Computed values

Formula; Space group; Theory; Result
AlInB2PAs3; Cm; r2SCAN; average volume per atom 18.6 Å^3/atom
monoclinic Sc2AsPSe8; C2; SevenNet-0+D3(BJ) (machine-learned potential); bulk elastic modulus 29 GPa